[ωB97M-V/SMD//B3LYP-D4 with no outer waters] the aqueous conversion of [Hf(NO2)(OH)3(H2O)2] (distorted octahedral, singlet, ligand bound by 1 O) to [Hf(NO2)(OH)3(H2O)3] (pentagonal bipyramidal, singlet, ligand bound by 1 N), balanced by liquid water; ligand, in any protonation state: nitrite (remark: not checked against measurements): standard Gibbs free energy change at 25 °C = 36.7 kJ/mol
[DFT (r2SCAN)] chlorine at a Σ3 (112)[1-10] symmetrical tilt grain boundary in face-centered cubic rhodium, substitutional at Rh site, 2.83 solute atoms/nm²: smallest distance between an chlorine atom and any rhodium atom = 2.33 Å, net Bader charge of the Cl solute atom = -0.37 e, change in grain boundary normal expansion with respect to the clean boundary = 0.11 Å
[r2SCAN+rVV10] amorphous SiO2 with 4.1 OH per nm², reaction O-H* + MoO2Cl2 → O-MoO2Cl* + HCl at a full inhibitor layer of bis(dimethylamino)dimethylsilane (bound by SiMe2(NMe2)2 + H* → SiC4H12N* + C2H7N; 2.1 per nm²), less one molecule per cell,, 1.45 nm² cell (remark: not checked against measurements; a higher saddle may lie on the way; an unconfirmed saddle; one patch of a glass that a learned potential made; the reference layer relaxed to a lower form; the slab has a lower form): transition-state energy relative to the separated reactants = 0.05 eV, energy barrier with respect to the adsorbed state = 0.76 eV
[optB88-vdW//rev-vdW-DF2] an adlayer of N(CH3)2 on Al/Rh-terminated RhAl(110), 1.01 nm² cell (remark: not checked against measurements): mean energy of formation per adspecies at a surface density of 1.0 nm⁻², relative to CH4(g), NH3(g) and H2(g) = 1.28 eV, mean energy of formation per adspecies at a surface density of 2.0 nm⁻², relative to CH4(g), NH3(g) and H2(g) = 1.22 eV, mean energy of formation per adspecies at a surface density of 3.0 nm⁻², relative to CH4(g), NH3(g) and H2(g) = 1.24 eV, mean energy of formation per adspecies at a surface density of 4.0 nm⁻², relative to CH4(g), NH3(g) and H2(g) = 1.21 eV, mean energy of formation per adspecies at a surface density of 4.9 nm⁻², relative to CH4(g), NH3(g) and H2(g) = 1.52 eV, mean energy of formation per adspecies at a surface density of 5.9 nm⁻², relative to CH4(g), NH3(g) and H2(g) = 1.85 eV
[RPBE//r2SCAN+rVV10] Si(110) (rest of the surface covered with H), reaction SiH2CH3* + H* → SiH2* + CH4(g) (elimination from an adsorbed fragment; the group's CH3 leaves with the other site's H) at two bonded surface atoms (Si-SiH2CH3 and Si-H), slab area 1.25 nm² per cell (remark: not checked against measurements; other bonds change too; the path's product lies well above the lowest): ΔE_rxn (to separated products) = 1.83 eV, energy cost of releasing the product molecule from the surface into the gas phase = -0.07 eV
[r2SCAN+rVV10] SiMe3F adsorbed on bare RuAl(110), molecularly adsorbed at 1.00 per nm² (remark: at best metastable, as a reacted form is lower in r2SCAN+rVV10): sum of the net atomic Bader charges over the adsorbate = -0.04 e, adsorption-induced work function change = -0.97 eV
[DFT (r2SCAN)] TaSi2 (P6222), interstitial silver (remark: not checked against measurements): impurity formation energy of Ag with μ_Ag = E_bulk(Ag) = 5.64 eV
[HSE06 (partly with r2SCAN force constants) + T-matrix and Boltzmann transport] bixbyite In2O3 (Ia-3), Cu on In's site, S6-symmetric In site, neutral, 2 unpaired electrons (remark: the same calculation in r2SCAN missed its lab check; leaves out scattering by the defect's spin or reorientation): κ_lat(300 K) at a defect concentration of 1×10¹⁷ cm⁻³ = 12.8 W/(m K), κ_lat(300 K) at a defect concentration of 1×10¹⁸ cm⁻³ = 12.8 W/(m K), 300 K lattice thermal conductivity at a defect density of 1E19 cm-3 = 12.7 W/(m K), κ_L at room temperature with 1 × 10²⁰ defects/cm³ = 12.3 W/(m K), lattice thermal conductivity (LTC) with 1 × 10^21 defects/cm^3 at room temperature = 10.1 W/(m K)
[harmonic transition-state theory on rev-vdW-DF2] decomposition of surface-bound (CH3)3CNH2 to surface-bound CH3C(CH2)(CH3)NH2 and hydrogen adatom on Ni(111) (remark: this method missed its lab check on barriers): log10 of the forward rate constant in s⁻¹ at 200 °C = 5.6, log10 of the forward rate constant in s⁻¹ at 300 °C = 6.7, log10 of the forward rate constant in s⁻¹ at 400 °C = 7.6, log₁₀(k_−1/s⁻¹), reverse step, per site with θ = 1 for each reacting adsorbate, T = 300 °C = 7.8, log10 γ at 300 °C, γ = reaction probability per gas-surface collision = -0.4
[r2SCAN molecular dynamics] pristine molybdenum (211) surface, recoil ejection of Mo from the surface, one recoil event of 7.444 eV, momentum normal to the surface and toward the vacuum, outermost Mo held to the surface by 8 Mo–Mo bonds, 0.97 nm² cell at 0 K: magnetization integrated over the atomic spheres of the Mo at 14.89 fs = 0.00 μ_B, magnetization integrated over the atomic spheres of the Mo at 28.43 fs = 2.66 μ_B, magnetization integrated over the atomic spheres of the Mo at 47.36 fs = 3.71 μ_B, magnetization integrated over the atomic spheres of the Mo at 69.83 fs = 4.14 μ_B, magnetization integrated over the atomic spheres of the Mo at 92.15 fs = 4.32 μ_B, magnetization integrated over the atomic spheres of the Mo at 124.73 fs = 4.45 μ_B
[r2SCAN+rVV10] wurtzite GaN alloyed with Sc at 33.3% of the cation sites, σ = 0, single SQS configuration, Ga32Sc16N48: lattice constant a = 3.299 Å, c = 5.190 Å
[DFT (r2SCAN)] one F atom replacing one O atom in amorphous In-Zn oxide (In:Zn atomic ratio 1:1), on a threefold-coordinated O site with Zn (1.86, 1.88 Å) and In (2.07 Å) neighbors in the pristine host (remark: a learned potential made the glass; not checked against measurements; one site in one model): O-vacancy filling reaction energy vs. ½F2 (q_empty = 0, q_filled = +1, E_F at CBM, favorable below zero) = -4.40 eV, O-vacancy filling reaction energy vs. ½F2 (q_empty = +2, q_filled = +1, E_F at CBM, favorable below zero) = -4.79 eV
[DFT (r2SCAN)] Ga2O3 in the amorphous phase, O atom (bonded to 3 Ga; 2.65 Å from the defect) at an O vacancy (charge 0; the missing O was bonded to 3 Ga; nearest metals Ga at 1.5 Å, Ga at 1.6 Å, Ga at 2.5 Å, Ga at 3.3 Å and Ga at 3.3 Å) (remark: such values missed their lab check; a learned potential made the glass; the sign means little, as η is near 1): ¹⁷O quadrupole coupling constant (C_Q) = -4.83 MHz, EFG tensor asymmetry = 0.99
[r2SCAN-D4//ωB97X-D3(BJ)] gaseous SO2, name: sulfur dioxide (remark: this method's mean absolute error is over its lab check's limit): vertical IE = 12.22 eV, adiabatic electron affinity = 1.29 eV
[scalar-relativistic CCSD(T)] two-atom system of uncharged Ar and Cu in free space, lowest state found, E(AB) − E(A) − E(B) (remark: not checked against measurements): interaction potential at an internuclear distance of 0.5 Å = 1006.0 eV, interaction potential at an internuclear distance of 0.6 Å = 544.3 eV, interaction potential at an internuclear distance of 0.7 Å = 300.1 eV, interaction potential at an internuclear distance of 0.8 Å = 175.7 eV, interaction potential at an internuclear distance of 0.9 Å = 108.8 eV, interaction potential at an internuclear distance of 1 Å = 69.98 eV
[DFT (r2SCAN)] a regular O atom near the interface of amorphous Al2O3 on amorphous InGaZn4O7, 2.6 Å into the amorphous InGaZn4O7 from interface 2, total charge +1, reaction: O-H → H on another O, sought towards the channel's middle (remark: one path at one site in one model; not checked against measurements): activation energy of the forward reaction = 0.95 eV, reverse reaction barrier = 0.81 eV, reaction energy ΔE_r (E_FS − E_IS) = 0.15 eV
[RPBE//rev-vdW-DF2] reaction of adsorbed Al(C2H5)3I with adsorbed TiI3 to give adsorbed Al(C2H5)2I and adsorbed Ti(C2H5)I3 on Al-terminated γ-TiAl(110) (remark: this method puts whole depositions too far uphill): reaction energy relative to isolated adsorbed species, without coadsorbate interactions = -0.05 eV
[DFT (r2SCAN)] PtAl (P213), free-standing 0.49 nm thick (100) film, 4 atomic layers, both faces Al/Pt-terminated and cut 0.92 Å above the next Al/Pt layer, 300 K, current along the more conductive in-plane <100> axis (remark: not checked against measurements): ballistic-limit G/W = 4.24 G₀/nm, specific ballistic conductance G_b/A = 0.674 ×10¹⁵ S/m², area-normalized ballistic conductance relative to bulk = 3.33, σ/σ_bulk (same constant τ) = 4.01
[hybrid DFT (HSE06)] wurtzite GaN, mercury dopant on a gallium site, in the q = -1 charge state (remark: from a small supercell, whose images affect the defect strongly): interatomic separation r(Hg-N) for the 4 N atoms closest to Hg = 2.21 Å, Hg–N bond-stretching stiffness for each of the 4 N atoms closest to Hg = 6.5 eV/Å²
[HSE06-D3//r2SCAN+rVV10] adsorption system of ZrCl4 on hydroxylated HfO2(-111) (monoclinic phase), 2.3 terminal and 2.3 bridging OH nm^-2, coverage 0.76 per nm², reacted: split into ZrCl3 (on Hf and O) and Cl (on Hf), 1 Zr-Cl bond opened (remark: not checked against measurements; other products may be lower): energy of reactive adsorption from the gas phase, negative for exothermic adsorption = -3.44 eV
[DFT (r2SCAN)] a-InGaZnO4 cooled at a rate of 3 × 10¹² K/s, In atom (bonded to 6 O at 2.08 to 2.32 Å), melt-quench model no. 2, without defects (remark: such values missed their lab check, which had only other elements; a learned potential made the glass): ¹¹⁵In nuclear quadrupole coupling constant (C_Q) = 184 MHz, EFG tensor asymmetry = 0.63
[r2SCAN on HSE06 geometries] rutile TiO2 (P42/mnm), interstitial hydrogen, charge 0, spin 1/2, about C1 symmetry, nucleus: Ti with 6 O at 1.88 to 2.02 Å, 2.83 Å from the atom with the most spin (remark: hardly checked against measurements for such a metal; much of the isotropic part may be the PAW potential's error; the orbital term is left out, and may be large; in a test radical the isotropic part was over 25% off the all-electron value): ⁴⁷Ti isotropic hyperfine coupling constant = 2.20 MHz
[PBEsol ΔSCF on r2SCAN+rVV10 geometries] (0001)-oriented 4H-SiC with a single OH attached to every outermost silicon atom, C atom (in C5H9N2, which has no bond to the surface; bonded to 3 H and N; one of 2 alike) of reacted 1,3-dimethylimidazol-2-ylidene (turned into C5H9N2 (with H from the slab, with no bond to the surface)), θ = 1.02 nm⁻² (remark: an idealized termination; other products may be lower): BE(C 1s) relative to E_vac of the surface prior to adsorption (single-line experimental calibration) = 292.21 eV, XPS chemical shift of C 1s from the substrate component = 4.34 eV
[RPBE] the Ca adatom on Al-terminated I4/mmm Al4Ca(101), ideal cut, lowest-energy termination (remark: not checked against measurements; this ideal face wouldn't be stable in equilibrium): E_f,eff (300 °C, stoichiometric bulk reference) = -0.28 eV